| compound | case | method | remark | result |
|---|---|---|---|---|
| α-cristobalite SiO<sub>2</sub>(101) surface with 4.9 single silanol groups per nm² | O atom (in CrHO3; bonded to Cr; one of 2 alike) of the adsorbed product of the step O-CrO2Cl* + H2O → O-CrO2(OH)* + HCl (earlier: CrO2Cl2 binds at O-H and loses Cl as HCl), surface concentration Γ = 0.61 nm⁻² | PBEsol ΔSCF on r2SCAN+rVV10 geometries | its lab check passed, but had no case like this; the product may have lower forms; less sure, as electrons probably drifted into a level that the hole pulls down | BE(O 1s) relative to E<sub>vac</sub> of the surface prior to adsorption (single-line experimental calibration) 537.23 eV; O 1s BE shift from the substrate signal -0.71 eV |
| hydroxyl-covered wurtzite-type ZnO(0001) bearing 5.6 bridge-bonded OH groups per square nanometer | surface O atom (bonded to H and Zn, and to Cl of the adsorbate; donating an H bond to O; 0.5 Å above the adsorbate-free surface's top heavy atom) beside intact adsorbed ClF3, surface concentration Γ = 0.92 nm⁻² | PBEsol ΔSCF on r2SCAN+rVV10 geometries | its lab check passed, but had no case like this; the slab has an unscreened polarization field; partly dissociated, with a bond stretched by over 18%; the slab's own field lowers the top's lines by roughly 0.2 eV against the substrate's; at best metastable, as a reacted form is lower; a bond of the surface opens | BE(O 1s) relative to E<sub>vac</sub> of the surface prior to adsorption (single-line experimental calibration) 535.33 eV; O 1s BE shift from the substrate signal 1.81 eV |
| fluorinated (001) surface of monoclinic HfO<sub>2</sub> with a bridging F coverage of 7.6 nm⁻² | O atom (bonded to H and C; donating an H bond to O) of intact adsorbed HCOOH, surface concentration Γ = 0.95 nm⁻² | PBEsol ΔSCF on r2SCAN+rVV10 geometries | its lab check passed, but had no case like this; one of several forms of this termination; the surface is metastable, as it has a lower form | BE(O 1s) relative to E<sub>vac</sub> of the surface prior to adsorption (single-line experimental calibration) 539.29 eV; O 1s BE shift from the substrate signal 2.77 eV |
| monoclinic ZrO<sub>2</sub>(-111) hydroxylated to 4.5 bridged OH groups/nm² | surface O atom (bonded to 3 Zr, and to Zr of the adsorbate; 1.1 Å below the adsorbate-free surface's top heavy atom) beside the adsorbed product of the step O-H* + ZrBr4 → O-ZrBr3* + HBr, surface concentration Γ = 0.75 nm⁻² | PBEsol ΔSCF on r2SCAN+rVV10 geometries | its lab check passed, but had no case like this; the product may have lower forms | BE(O 1s) relative to E<sub>vac</sub> of the surface prior to adsorption (single-line experimental calibration) 534.64 eV; O 1s BE shift from the substrate signal -0.19 eV |
| hydroxylated hexagonal La2O3(0001), with 10.0 OH per nm² | surface O atom (bonded to 2 H and 2 La; donating 2 H bonds to O; 0.3 Å above the adsorbate-free surface's top heavy atom) beside reacted HBr (split into Br (on La) and H (on O)), coverage 0.83 per nm² | HSE06 ΔSCF on r2SCAN+rVV10 geometries | its lab check passed, but had no case like this; one of several forms of this termination; the surface is metastable, as it has a lower form; other products may be lower; a little less sure, as it converged slowly | BE(O 1s) relative to E<sub>vac</sub> of the surface prior to adsorption (single-line experimental calibration) 536.19 eV |
| hydroxylated α-Al<sub>2</sub>O<sub>3</sub>(0001) termination with 15.3 μ-OH/nm² | O atom (in C4H10AlO3; bonded to O and C; accepting an H bond from O) of the adsorbed product of the step O-AlEt2* + O3 → O-AlEt(CH2CH2-OOOH)* (earlier: AlEt3 monomer binds at O-H and loses Et as C2H6), surface concentration Γ = 0.73 nm⁻² | PBEsol ΔSCF on r2SCAN+rVV10 geometries | its lab check passed, but had no case like this; the product may have lower forms; less sure, as electrons probably drifted into a level that the hole pulls down | BE(O 1s) relative to E<sub>vac</sub> of the surface prior to adsorption (single-line experimental calibration) 538.02 eV; O 1s BE shift from the substrate signal 3.68 eV |
| hydroxylated (001) surface of anatase TiO<sub>2</sub> with 4.7 terminal OH groups per nm² | O atom (in CH3O; bonded to C, and to Ti of the surface; accepting an H bond from O) of the adsorbed product of the step OH* + MeOH → OMe* + H2O, surface concentration Γ = 0.78 nm⁻² | HSE06 ΔSCF on r2SCAN+rVV10 geometries | the real surface's full reconstruction is left out; the product may have lower forms | BE(O 1s) relative to E<sub>vac</sub> of the surface prior to adsorption (single-line experimental calibration) 537.00 eV; O 1s BE shift from the substrate signal 1.24 eV |
| Mo(110)/monoclinic HfO<sub>2</sub>(010)/Mo(110) with an excess of 5.6 O atoms nm⁻² | added O atom (bonded to 1 Hf at 1.98 Å and 2 Mo at 2.00 to 2.06 Å; 1.5 Å outside the electrode's outer plane) at interstitial O (1.5 Å outside the electrode's outer plane) in a stack | r2SCAN ΔSCF | atoms' shifts narrowly missed their lab check; one small model of the interface; the oxide's binding energies are probably too high | O 1s XPS peak position in binding energy (E<sub>F</sub> = 0, calibrated to one measured peak) 530.17 eV |